Simulation summary

1. isolated neutral Mn–W diatomic system, ΔE = E_pair − ΣE_atom, lowest electronic state identified: scalar-relativistic Hartree-Fock (remark: not checked against measurements; lacks spin-orbit coupling, which matters here) interaction energy ΔE_int at 1.6 Å 11.83 eV, interaction energy ΔE_int at 1.8 Å 6.306 eV, interaction energy ΔE_int at 2 Å 3.284 eV
2. isolated neutral Zn–Os diatomic system, ΔE = E_pair − ΣE_atom, lowest electronic state identified: scalar-relativistic CCSD(T) (remark: not checked against measurements; lacks spin-orbit coupling, which matters here) interaction energy ΔE_int at 1 Å 166.1 eV, interaction energy ΔE_int at 1.1 Å 103.8 eV, interaction energy ΔE_int at 1.2 Å 65.81 eV, interaction energy ΔE_int at 1.3 Å 42.37 eV, interaction energy ΔE_int at 1.4 Å 27.72 eV, interaction energy ΔE_int at 1.5 Å 18.04 eV
3. isolated neutral Zn–Ru diatomic system, ΔE = E_pair − ΣE_atom, lowest electronic state identified: scalar-relativistic MP2 (remark: not checked against measurements) interaction energy ΔE_int at 1.3 Å 33.56 eV, interaction energy ΔE_int at 1.4 Å 21.64 eV, interaction energy ΔE_int at 1.5 Å 13.68 eV, interaction energy ΔE_int at 1.6 Å 8.268 eV, interaction energy ΔE_int at 1.8 Å 2.492 eV, interaction energy ΔE_int at 2 Å 0.207 eV
4. isolated neutral Na–Os diatomic system, ΔE = E_pair − ΣE_atom, lowest electronic state identified: scalar-relativistic r²SCAN (remark: not checked against measurements; lacks spin-orbit coupling, which matters here) interaction energy ΔE_int at 0.9 Å 150.5 eV, interaction energy ΔE_int at 1 Å 96.84 eV, interaction energy ΔE_int at 1.1 Å 61.99 eV, interaction energy ΔE_int at 1.2 Å 39.94 eV, interaction energy ΔE_int at 1.3 Å 25.69 eV, interaction energy ΔE_int at 1.4 Å 16.62 eV